Computed values

Compound	Space group	System	Method	Nuclear quadrupole splitting of Au [mm/s]	Electric field gradient V$_{zz}$ at Au [×10²¹ V/m²]	Au-site field-gradient asymmetry parameter
CsAuO2	Cmcm	197Au Mössbauer spectrum	DFT-r2SCAN	-1.63	-14.3	0.68